When a (001)-oriented Gd2ZrO5 surface (Cmcm) (16.3-Å-thick slab) is calculated with PBEsol, the electron affinity χ is 1.26 eV.
When a zinc substitutional on gallium (Zn_Ga) in Ti2MoGa2 (P4/mbm) (substituted fraction x = 1/12) is calculated with r2SCAN+rVV10, the ΔE_sub is 1.15 eV.
When the (100) surface of CdZn4S5 (Imm2) (7.7 Å film) is calculated with r2SCAN+D4, the electron affinity χ is 3.55 eV.
We ran r2SCAN on a selenium substitutional on fluorine (Se_F) in RbH2OF (Pnma) (substituted fraction x = 1/8) and found that its lattice parameter along the a axis is 8.006 Å, its cell parameter along the b axis is 4.300 Å, its unit-cell parameter c is 8.750 Å, its average distance from the dopant site to its 2 nearest neighbors is 2.237 Å and its ΔV_atom/V_atom is 9.028 %.